Computed values

When CoRh3Cu4Al8 (Imm2) (+1.5% biaxial strain in the (001) plane) is calculated with DFT-r2SCAN, the mean atomic volume is 13.2 Å3/atom.